First-principles data

alpha-SnO (space group P4/nmm), sheet, 5 layers
functional: PBEsol+D3
E_vac − E_VBM: 4.25 eV
observed: SnO (P4/nmm): ionisation energy 4.65 eV (film, p-type, measured in air, photoelectron spectroscopy in air)

(0001) ReRu₃ surface (space group P6₃/mmc, hexagonal), slab thickness = 6.5 Å
functional: PBE
surface energy: 2.66 J m⁻²

(101) L10 PdPt surface, slab thickness = 6.7 Å
functional: EAM (force field)
surface energy: 1.90 J m⁻²

(110) TaMo₄ surface (space group I4/m, tetragonal), slab thickness = 14.9 Å
functional: EAM (force field)
surface energy: 2.44 J m⁻²

In₄AlGaAs₃Sb₃ (space group Cm, monoclinic)
functional: PET-MAD-S 1.6 (machine-learned potential)
compression modulus: 50 GPa

HfTi3O8 (space group P-4m2), neutral Hf-on-Ti antisite (site 2 of 2), 48-atom cell, from the pure elements
functional: PET-OMat-S (machine-learned potential)
defect formation enthalpy ΔHf: -1.38 eV

(010) ordered Ge₀.₅Sn₀.₅O₂ surface (space group Cmmm, orthorhombic), slab thickness = 6.6 Å
functional: PBE
surface energy: 0.81 J m⁻²

ordered TlIn₀.₇₅Ga₀.₂₅Se₂ (space group P4̄2m, tetragonal)
functional: PBEsol
mean atomic volume: 26.7 Å3/atom

ordered Zr₀.₅Ti₀.₅O₂ (space group I4̄m2, tetragonal)
functional: LDA
remark: doubtful: it includes the strain energy of another functional's geometry
formation energy per atom: -3.52 eV atom⁻¹
observed: ZrTiO4 (Pbcn): formation enthalpy -2024.1 kJ/mol (298 K)

In5P4As (space group Cm), neutral P vacancy (site 2 of 4), 30-atom cell
functional: r2SCAN
mean radial displacement of the defect's first coordination shell (positive outward): -0.177 Å
maximum host-atom displacement: 0.730 Å

WSSe (space group R3m, rhombohedral), freestanding sheet, 2-layer stack
functional: LDA
remark: doubtful
E_vac − E_CBM: 4.82 eV

vacancy-ordered double perovskite Cs2SnCl6 (space group Fm-3m), (110) surface, 11.0 Å film
functional: HSE06@PBE
calculated band gap: 4.07 eV
observed: bulk Cs2SnCl6 (vacancy-ordered double perovskite, Fm-3m): band gap 3.9 eV